First-principles data

When Al₂MgO₄ spinel is calculated with SevenNet-0 (machine-learned potential), the formation enthalpy is -3.01 eV/atom. As measured, Al2MgO4 (Fd-3m) has a formation enthalpy of -549.5 kcal/mol (spinel, 298.15 K, activity-corrected Al-Mg melt equilibrium).